InGaAl2N4 in I-4 (-1.2% uniaxial strain along [100]) was studied in PET-MAD-S 1.6 (machine-learned potential), where its E_strained − E_unstrained equals 0.908 meV/atom and its σ (uniaxial, tension positive) equals -1.985 GPa.

half-Heusler TiPtGe in F-43m (+0.5% biaxial strain in the (111) plane) was studied in PBEsol, where its E_strained − E_unstrained equals 0.812 meV/atom and its average in-plane stress (tensile positive) equals 1.504 GPa.

Bi2Sb2S3Te3 in R3m (+1% biaxial strain in the (001) plane) was studied in SevenNet-0+D3(BJ) (machine-learned potential), where its E_strained − E_unstrained equals 1.051 meV/atom and its average in-plane stress (tensile positive) equals 0.581 GPa.

A 2D sheet of boron nitride (+1.6% biaxial strain in its plane) was studied in Tersoff (force field), where its E_strained − E_unstrained equals 15.00 meV/atom and its mean in-plane stress (σ_xx + σ_yy)/2 (negative in compression) equals 5.352 N/m.

Zn4InGaO7 in P63/mmc (-1.2% biaxial strain in the (0001) plane) was studied in PBE, where its E_strained − E_unstrained equals 2.757 meV/atom and its average in-plane stress (tensile positive) equals -3.085 GPa.

Within r²SCAN, InAlP2 in P-4m2 (+2% uniaxial strain along [001]) is found to have an E_strained − E_unstrained of 2.166 meV/atom and a σ (uniaxial, tension positive) of 1.544 GPa.

Within CHGNet 0.3.0 (machine-learned potential), ScAl3C3 in P63/mmc (-1% uniaxial strain along [0001]) is found to have an E_strained − E_unstrained of 0.732 meV/atom and a σ (uniaxial, tension positive) of -1.960 GPa.

InGa3P4 in R3m (+2.4% biaxial strain in the (11-20) plane) was studied in GFN1-xTB (tight binding), where its E_strained − E_unstrained equals 11.54 meV/atom and its average in-plane stress (tensile positive) equals 3.242 GPa.

Pb2WMoO8 in I-4 (+3% biaxial strain in the (100) plane) was studied in PBE, where its E_strained − E_unstrained equals 5.308 meV/atom and its average in-plane stress (tensile positive) equals 1.791 GPa.

Within GFN1-xTB (tight binding), ZrTi2SnS8 in C2/m (+1.5% uniaxial strain along [100]) (remark: doubtful: it relaxed to a cell whose proportions differ from the given one's by over 8%) is found to have an E_strained − E_unstrained of 0.189 meV/atom and a σ (uniaxial, tension positive) of 0.534 GPa.

Within LDA, Ga3AlO6 in Cm (-2% uniaxial strain along [001]) is found to have an E_strained − E_unstrained of 3.007 meV/atom and a σ (uniaxial, tension positive) of -4.745 GPa.

Pb3SnSe4 in P4/mmm (+2.4% uniaxial strain along [110]) was studied in HSE06 (remark: doubtful: it includes the strain energy of another functional's geometry), where its E_strained − E_unstrained equals 10.69 meV/atom.

GaAlN2 in Cm (+1% biaxial strain in the (001) plane) was studied in SevenNet-l3i5+D3(BJ) (machine-learned potential), where its E_strained − E_unstrained equals 2.344 meV/atom and its average in-plane stress (tensile positive) equals 3.368 GPa.

Within PBEsol, anatase-type zirconium dioxide in I41/amd (+1.5% biaxial strain in the (001) plane) is found to have an E_strained − E_unstrained of 4.858 meV/atom and an average in-plane stress (tensile positive) of 3.818 GPa.

Cd2MgSe3 in P3m1 (+4.5% uniaxial strain along [1-100]) was studied in r²SCAN (remark: doubtful: it includes the strain energy of another functional's geometry), where its E_strained − E_unstrained equals 5.417 meV/atom.

Within MACE-MPA-0 (machine-learned potential), a 2D sheet of TaWSe4 (+4.8% uniaxial strain along a shortest lattice vector) is found to have an E_strained − E_unstrained of 18.62 meV/atom and a σ_2D (uniaxial, tensile positive) of 3.756 N/m.